Computed values

optB86b-vdW run on L10 NiFe (110) surface (P4/mmm), film thickness 8.7 Å finished: magnetic moment = 1.68 μB/atom
DFT-PBEsol run on Ni3Sn (P63/mmc) finished: mean density of states in a window of roughly ±0.2 eV centred on E_F = 0.590 states/eV per atom
DFT (LDA) run on PtAu3 (100) surface (I4/mmm), film thickness 6.2 Å finished: mean density of states in a window of roughly ±0.2 eV centred on E_F = 0.448 states/eV per atom
DFT-PBEsol run on Mg5VO6 (C2/m), neutral Mg vacancy (site 3 of 3), 36-atom cell, from the pure elements finished: energy of formation = 1.29 eV
HSE03 run on InGa2BAs4 (R3m) finished: mean density of states in a window of roughly ±0.2 eV centred on E_F = 0.025 states/eV per atom
WC run on frankdicksonite (BaF2), Cs on the Ba site, 1 out of 8 finished: M_tot per cell = 1 μB, highest spin magnetic moment among all atomic sites = 0.076 μB
DFT-r2SCAN run on Hg6Zn3Cd3Se4Te8 (C2) finished: mean bond length at the Zn site for 4-fold coordination = 2.574 angstrom, mean bond length at the Cd site for 4-fold coordination = 2.765 angstrom
DFT-PBEsol run on Cu6SeS3Cl4 (R3) finished: formation energy from the elements = -0.22 eV atom⁻¹